DFT results

ωB97M-V//r2SCAN+rVV10 run on HCOOH adsorbed on amorphous Al2O3 with 7.2 OH per nm², coverage 0.90 per nm², intact (remark: not checked against measurements; one small patch, and a learned potential made the glass; the surface is metastable, as it has a lower form; at best metastable, as a reacted form is lower in r2SCAN+rVV10) finished: adsorption energy E_ads (negative = exothermic) = -1.21 eV
rev-vdW-DF2//r2SCAN+rVV10 run on bis(1-dimethylamino-2-propoxo)copper adsorbed on α-cristobalite SiO2(101) with 4.9 single silanols per nm², molecularly adsorbed at 0.61 per nm² (remark: the same calculation in r2SCAN+rVV10 missed its lab check) finished: adsorption energy E_ads (negative = exothermic) = -1.76 eV
RPBE//rev-vdW-DF2 run on CH3CHCH2 adsorbed on Si-terminated Mo3Si(110) (remark: the same calculation in rev-vdW-DF2 missed its lab check) finished: E_ads (negative if bound) = 0.07 eV, ΔE_form (ref. CH4(g) and H2(g)) = 3.11 eV
r2SCAN+rVV10 run on SiMe3Cl adsorbed on Ir(111), with a quarter layer of O in fcc hollows (2×2), molecularly adsorbed at 0.98 per nm² (remark: not checked against measurements; at best metastable, as a reacted form is lower in r2SCAN+rVV10) finished: adsorption energy E_ads (negative = exothermic) = -0.92 eV
RPBE-D3//r2SCAN+rVV10 run on adsorbed NH2 on hydroxylated hexagonal-phase La2O3(0001) with a hydroxyl density of 10.0 OH nm⁻², molecularly adsorbed at 0.83 per nm² (remark: not checked against measurements; one of several forms of this termination; the surface is metastable, as it has a lower form) finished: adsorption energy E_ads (negative = exothermic) = -0.61 eV
rev-vdW-DF2//r2SCAN+rVV10 run on HF on Si(100)-(2×1) with each dimer atom capped by a single Cl, molecularly adsorbed at 0.85 per nm² (remark: not checked against measurements) finished: adsorption energy E_ads (negative = exothermic) = -0.21 eV
r2SCAN+rVV10 run on AlMe2Cl adsorbed on GaAs(110), with one OH on each top Ga and one H on each top As, molecularly adsorbed at 0.74 per nm² (remark: not checked against measurements; counts from the monomer, though the vapour can be largely dimers; the surface is metastable, as it has a lower form; at best metastable, as a reacted form is lower in r2SCAN+rVV10) finished: adsorption energy E_ads (negative = exothermic) = -1.95 eV
RPBE-D3//r2SCAN+rVV10 run on Sn(NMe2)4 adsorbed on hydroxylated monoclinic ZrO2(-111), with 4.5 bridging OH per nm², molecularly adsorbed at 0.75 per nm² (remark: not checked against measurements; a bond of the surface opens) finished: adsorption energy E_ads (negative = exothermic) = -1.94 eV
rev-vdW-DF2 run on cyclo[C(CHCH3)CHCHCHCH] adsorbed on Al-terminated RuAl(100) precovered with 7.4 Al per nm², slab area 1.07 × 10⁻¹⁴ cm² per cell (remark: this method missed its lab check on clean surfaces; an adsorbed state may be short-lived) finished: E_ads (negative if bound) = -1.98 eV, change in adsorption energy relative to the clean surface (positive = weaker binding) = 0.66 eV
r2SCAN+rVV10//rev-vdW-DF2 run on Si2Cl6 adsorbate on the silicon-terminated (112) face of tetragonal-phase MoSi2 (remark: the same calculation in rev-vdW-DF2 missed its lab check) finished: E_ads (negative if bound) = -0.60 eV, E_f [HCl(g)/SiH4(g)/H2(g) reference] = -5.51 eV
r2SCAN+rVV10 run on SiH2I2 adsorbed on amorphous Si3N4 with 4.3 NH2 and 4.3 NH per nm², coverage 0.86 per nm², intact (remark: not checked against measurements; partly dissociated, with a bond stretched by over 18%; one small patch, and a learned potential made the glass; the surface is metastable, as it has a lower form) finished: adsorption energy E_ads (negative = exothermic) = -1.04 eV
RPA+rSE@PBEsol//r2SCAN+rVV10 run on MoO2Cl2 on an a-HfO2 surface with an OH density of 6.7 nm⁻², molecularly adsorbed at 0.84 per nm² (remark: not checked against measurements; one small patch, and a learned potential made the glass) finished: adsorption energy E_ads (negative = exothermic) = -2.16 eV